First-principles data

AgCu5Zn4 (P4/mmm), (110) slab, 8.3 Å film / GAM (remark: doubtful: the cells may differ in a second way, such as a distortion that only some of them made, so their differences needn't come from the stated change) / work function 4.26 eV
CoPdP (P4/nmm), (100) surface, 3.6 Å film / optB88-vdW (remark: doubtful) / work function 4.77 eV
Mn2ZrGe2 (I4/mmm), (100) surface, 3.8 Å film / r2SCAN meta-GGA / work function 4.46 eV
YPt2Cu2 (I4/mmm), (100) slab, 3.7 Å film / r2SCAN+SOC / work function 4.14 eV
VMo (P4/nmm), (110) slab, 10.8 Å film / DFT (PBEsol) / work function 4.71 eV
Pu2Pd2In (P4/mbm), (100) slab, 3.7 Å film / PBEsol+SOC (remark: not the ground state) / work function 3.08 eV
AuAg8, (110)-oriented film, about 12 Å thick ({100} on the underlying cubic axes), with Cd for the outermost Ag / DFT (PBEsol) / work function 4.20 eV
Ir3Pt (P4/mmm), (110) surface, 7.7 Å film / r2SCAN+SOC / work function 5.62 eV
Hf2AgZn2 (P4/mbm), (101) surface, 10.2 Å film / optB88-vdW / work function 4.01 eV
YCo4Sn6 (I-42m), (001) slab, 9.3 Å film / r2SCAN meta-GGA / work function 4.74 eV
Zr4NbGa3 (I4/mcm), (101) slab, 9.4 Å film / DFT (PBEsol) / work function 3.78 eV
PdAu3Cu2In3 (P-62m), (10-10) slab, 6.6 Å film / r2SCAN+SOC / work function 4.73 eV
Ag2CuAl4 (Imm2), (010) slab, 5.8 Å film / HSE06 hybrid DFT (remark: doubtful: the cell's symmetry or starting geometry may have kept it from a lower structure) / work function 4.45 eV
TaPt2S2Se4 (Cm), free-standing 2D crystal, 1 layer / DFT-LDA (remark: doubtful) / work function 4.98 eV
Cs2TcF6 (P-3m1), (11-20) surface, 12.4 Å film / HSE12s / work function 4.93 eV
MgPt2Si2 (C2/m), (010) surface, 10.3 Å film / r2SCAN+SOC / work function 4.42 eV